At the harmonic transition-state theory on optB88-vdW//rev-vdW-DF2 level, the reaction Mo(PhMe)2* → Mo(cyclo[C(CH2)CHCHCHCHCH])(PhMe)* + H* on Mo(110) precovered with 9.1 O per nm² (surface cell area 1.75 nm²) (remark: the same calculation in rev-vdW-DF2 missed its lab check on clean surfaces' barriers; the barrier may be too high, as the path starts above the reactants' lowest state; the layer rearranges into a higher form than its reference, and a lower one may exist; any barrier to entering the layer is left out) shows a log10 γ (reaction probability per gas-phase collision with the surface, no blocking by the layer, 300 °C) of -0.9. According to r2SCAN, an In atom (bonded to 6 O; 3.63 Å from the defect) at two interstitial H from a split H2 (charge 0; as one H on metal and a hydroxyl; the metals nearest to either H are Zn at 1.6 Å, Zn at 2.4 Å, Zn at 2.4 Å, Zn at 2.5 Å and In at 2.6 Å) in amorphous indium zinc oxide with an atomic In:Zn ratio of 1:2 (remark: such values missed their lab check, which had only other elements; a learned potential made the glass) has a ¹¹⁵In quadrupole coupling C_Q (eQV_zz/h) of 200 MHz and an asymmetry parameter η of the electric field gradient tensor of 0.39. According to ωB97X-D3(BJ), gaseous Cr(CO)5(CNMe)⁻ (doublet, in loosely held pieces, anion of: pentacarbonyl(methyl isocyanide)chromium) has a q_Hirshfeld(Cr) of 0.14 e and a Hirshfeld spin population on the Cr atom of 0.31. According to r2SCAN, Ti at the coincidence interface of Ir(111) with Al-terminated α-Al2O3(0001) (one solute atom per 0.77 nm², matched at 3:1 surface cells, rotated by 30°, Al2O3 strained by -1.1% and -1.1%) (remark: this method missed its lab check; an idealized interface, with no sites tried inside the Al2O3; the cell's two interfaces act on each other across the thin layer) has a Rice-Wang change in cleavage work per impurity atom (negative when embrittling), impurity left on the Ir side of the cleaved interface of 0.07 eV and a solute-induced change in work of separation, with the solute on the Ir side after fracture of 0.01 J/m². According to PBE0-D3(BJ)/SMD//B3LYP-D4, the aqueous cleavage of the Si-Ge bond of SiH2(GeH3)-GeH3 (a cluster model of SiGe) by HF2⁻ (4 further explicit waters, etchant at 1 mol/L, an alternative to the lowest path found, associative path) (remark: this method missed its lab check; rough, as a constrained structure stands in for a saddle; ωB97M-V's barriers for Ge and SiGe are far above those from measured etch rates) has a Δ‡G at 25 °C (greatest increase from the reactants or any preceding local minimum) of 95.6 kJ/mol. At the HISS level, chlorine interstitial (Cl_i) in amorphous Ga-Zn oxide with Ga:Zn = 5:1 (E_F at the CBM, referenced to ½Cl₂) (remark: a learned potential made the glass; not checked against measurements) shows a root-mean-square deviation of the formation energy from its site average, charge -1 of 0.29 eV. At the r2SCAN on r2SCAN+rVV10 geometries level, an unsupported (101) nanosheet comprising 6 cationic layers of t-ZrO₂ (P42/nmc) (indexed on a 3.6 × 3.6 × 5.2 Å cell, with 2 H2O taken up on each face, doped with 2 N for O and 1 O vacancy per 45 Å² cell, dopants in the second cation layer) (remark: not checked against measurements; includes a lasting rearrangement of the host) shows an E_sol (NH₃ in, H₂O out) of 2.617 eV per N. According to ωB97M-V//ωB97X-D3(BJ), gaseous WCl2Br3 (name: tribromodichlorotungsten) (remark: not checked against measurements) has an adiabatic ionization energy of 8.59 eV, an adiabatic EA of 3.71 eV and an anion vertical detachment energy of 3.85 eV. At the r2SCAN+rVV10//rev-vdW-DF2 level, the reaction Ni(dmap)2(g) + 1/2 [Al(N(CH3)2)3]2(g) → Ni(s) + Al(N(CH3)2)2(dmap)(g) + Hdmap(g) + CH3NCH2(g) (Hdmap: 1-dimethylamino-2-propanol, dmap: 1-dimethylamino-2-propoxide) (remark: this method missed its lab check, putting depositions too far uphill) shows a ZPE-uncorrected reaction energy (electronic energies only) of 0.37 eV, a ΔG_rxn (200 °C, each gas at 1 bar) of -1.24 eV, a ΔG_rxn (300 °C, each gas at 1 bar) of -1.55 eV and a ΔG_rxn (400 °C, each gas at 1 bar) of -1.86 eV. According to r2SCAN with HSE06 band edges + a polaron self-interaction correction, Ga-site B in ordered Ga₀.₁₂₅Al₀.₈₇₅N in Cm (alloy with ordered site occupancies) (remark: such peaks were too low in GaN) has an emission maximum assuming radiative electron capture by a center of charge +1 of 3.13 eV. According to transition-state theory on rev-vdW-DF2 with r2SCAN+rVV10's prefactor, a single Bi adatom on bare NiAl(110) (remark: the same calculation in r2SCAN+rVV10 missed its lab check on barriers) has a single-path hopping rate in the most favorable direction at 25 °C of 130000 s⁻¹, a single-path hopping rate in the most favorable direction at 100 °C of 3.7e+06 s⁻¹, a single-path hopping rate in the most favorable direction at 250 °C of 1.6e+08 s⁻¹ and a single-path hopping rate in the most favorable direction at 400 °C of 1.3e+09 s⁻¹. At the rev-vdW-DF2 on r2SCAN+rVV10 geometries level, the reaction B-N + H2 → B-H + H-N of one molecule with one B-N bond in amorphous sp²-bonded BN (at one 1.51 Å bond picked for a low transition state and for a low product, with the attacked B bonded to 3 N, and the leaving N to 3 B at angles of 105° and 135° to the bond) (remark: barely checked against measurements; the glass is a bond-switching model; probably about 0.2 eV too low, to judge by coupled cluster on molecules) shows a barrier height ΔE‡ relative to the infinitely separated molecule and glass of 1.04 eV and a reaction barrier measured from the molecule's most stable state beside the bond of 0.91 eV.